DFT results

a shorted capacitor of polar (Pca21) HfO2 (001) between Si-ended MoSi2(001) electrodes (8 cation planes thick, tetragonal MoSi2 strained to fit the film, abrupt single-domain model, polarization counted from cubic fluorite) was studied in r²SCAN+rVV10 (remark: not checked against measurements), where its out-of-plane internal field E_int in the film (positive if parallel to the polarization) equals 5.5 MV/cm.

Within r²SCAN on HSE06 geometries, the Mg-N pair (MgAl–NO) in alpha-Al₂O₃ (charge -1, spin 1/2, about C1 symmetry, nucleus: O with 4 Al at 1.85 to 1.97 Å, 2.66 Å from the atom with the most spin) is found to have a CQ(¹⁷O) of 2.20 MHz and a Voronoi spin population of the atom of 0.029 electrons.